According to DFT-r2SCAN, Sm in Im-3m (no spin) has a crystallographic density D_x of 7.28 g/cm^3 and a DOS at E_F of 2.501 per eV per atom. When Sm (phase not stated) is measured, the density is 7.54 g/cm³ (293 K, one allotrope, not named).
According to DFT-r2SCAN, Zr10MnBi5 in I422 has a crystallographic density D_x of 9.11 g/cm^3, an E_compound − E_competing phases of -5 meV per atom, a cohesive energy of 4.89 eV per atom and a DOS at E_F of 0.71 per eV per atom.
According to DFT-PBEsol, Ge3TeSe2 in P-3m1 has a crystallographic density D_x of 5.64 g/cm^3, an E_compound − E_competing phases of 22 meV per atom and a DOS at E_F of 0.09 per eV per atom.
According to DFT-r2SCAN, Na2AlRhO4 in C2/m has a crystallographic density D_x of 4.96 g/cm^3, an E_compound − E_competing phases of 15 meV per atom and a cohesive energy of 4.89 eV per atom.
According to DFT-r2SCAN, Y2Fe3Al in R-3m has a crystallographic density D_x of 5.89 g/cm^3, an E_compound − E_competing phases of 55 meV per atom, a cohesive energy of 4.42 eV per atom and a DOS at E_F of 0.69 per eV per atom.
At the DFT-r2SCAN level, ErZr3Ir2 in Fd-3m shows a crystallographic density D_x of 10.79 g/cm^3, an E_compound − E_competing phases of 157 meV per atom and a DOS at E_F of 1.01 per eV per atom.
According to DFT-PBEsol, Mg3In2Ge3 in Pnma has a crystallographic density D_x of 4.87 g/cm^3 and a DOS at E_F of 0.26 per eV per atom.
According to DFT-r2SCAN, Ca7Sn16WO32 in P1 has a crystallographic density D_x of 5.62 g/cm^3, an E_compound − E_competing phases of 181 meV per atom and a cohesive energy of 4.93 eV per atom.
At the DFT-r2SCAN level, Ti3RhN in Cmcm shows a crystallographic density D_x of 6.47 g/cm^3, an E_compound − E_competing phases of -7 meV per atom, a cohesive energy of 6.05 eV per atom and a DOS at E_F of 0.40 per eV per atom.
According to DFT-r2SCAN, Hf8C3N4 in C2/m has a crystallographic density D_x of 13.20 g/cm^3, an E_compound − E_competing phases of 25 meV per atom, a cohesive energy of 7.70 eV per atom and a DOS at E_F of 0.18 per eV per atom.
According to DFT-r2SCAN, Tm3Pt4 in R-3 has a crystallographic density D_x of 15.63 g/cm^3, an E_compound − E_competing phases of -9 meV per atom and a DOS at E_F of 0.32 per eV per atom.
According to r2SCAN+rVV10, Sr2SiS4 in P21/m has a crystallographic density D_x of 3.26 g/cm^3, an E_compound − E_competing phases of -65 meV per atom and a cohesive energy of 4.84 eV per atom. Experiment gives Sr2SiS4 (P21/m) a density of 3.18 g/cm³ (monoclinic, direct density measurement).
According to DFT-r2SCAN, K2Dy4Cu4Se9 in C2/m has a crystallographic density D_x of 6.22 g/cm^3 and an E_compound − E_competing phases of 5 meV per atom.
At the r2SCAN+rVV10 level, Mn3FeCo4 in P4/mmm shows a crystallographic density D_x of 8.34 g/cm^3, an E_compound − E_competing phases of 42 meV per atom, a cohesive energy of 4.57 eV per atom and a DOS at E_F of 0.62 per eV per atom.
According to DFT-r2SCAN, Er3Zr2Sn4 in P21/c (spin polarization neglected) has a crystallographic density D_x of 8.47 g/cm^3 and a DOS at E_F of 0.569 per eV per atom.
At the DFT-PBEsol level, Ra3LaO4 in C2/m shows a crystallographic density D_x of 8.79 g/cm^3, an E_compound − E_competing phases of 52 meV per atom and a DOS at E_F of 0.25 per eV per atom.